PBEsol+D3(BJ) run on Cs2TlSb (100) (Imm2), film 9.2 angstroms in thickness finished: ionization potential = 2.0 eV
OFR2 run on ordered Mg0.2Zn0.8S0.6Te0.4 (11-20) (R3m), film 8.0 angstroms in thickness finished: ionization potential = 5.6 eV
DFT (LDA) run on scheelite-type CsTcO4 (001) (I41/a), film 10.4 angstroms in thickness finished: ionization potential = 7.5 eV
EV93 run on MgPb2S2Se (P3m1), (11-20) surface, 8.1 Å film finished: ionization potential = 4.7 eV
r2SCAN+D3(BJ)-ATM run on CuZrF6 (001) (C2/m), film 12.4 angstroms in thickness finished: ionization potential = 8.0 eV
DFT (LDA) run on PdPS (Pbcn), sheet, 1 layer finished: ionization potential = 6.1 eV
DFT (r2SCAN) run on AlGeTe3 (P-31m), 2D slab, 2 ML finished: ionization potential = 5.5 eV
DFT (r2SCAN) run on CsInBr3 (010) (P-1), film 15.0 angstroms in thickness finished: ionization potential = 6.0 eV
DFT (LDA) run on CdHg4ZnS6 (Cm), (010) surface, 6.1 Å film finished: ionization potential = 5.9 eV
DFT (r2SCAN) run on GeP (R3m), 2D slab, 2 ML (remark: doubtful) finished: ionization potential = 5.4 eV
hybrid DFT (HSE06) run on MgZn2S2Se (100) (Imm2), film 9.7 angstroms in thickness finished: ionization potential = 6.6 eV
BEEF-vdW run on BiInF6 (11-20) (R-3), film 11.7 angstroms in thickness finished: ionization potential = 8.9 eV
DFT (r2SCAN) run on Hf3N4 (001) (C2/m), film 16.2 angstroms in thickness finished: ionization potential = 5.4 eV
r2SCAN+D4+SOC run on BaMgS2 (010) (Pmmn), film 12.5 angstroms in thickness finished: ionization potential = 4.8 eV
r2SCAN+rVV10 run on SrCoAsO6 (11-20) (P312), film 9.7 angstroms in thickness finished: ionization potential = 7.1 eV
TM run on MgHgS2 (Pna21), (010) surface, 8.1 Å film finished: ionization potential = 6.2 eV